MoTiN (space group I41md), at the lattice parameters of WMoN by PBEsol => density of states within about 0.2 eV of the Fermi energy 0.748 states/eV per atom, isotropically averaged Drude plasma energy 3.229 eV, ħω_p,ab 3.519 eV, unscreened plasma frequency along c 2.552 eV, directionally averaged resistivity–mean free path product 13.00 10⁻¹⁶ Ω m², basal-plane ρλ 11.68 10⁻¹⁶ Ω m²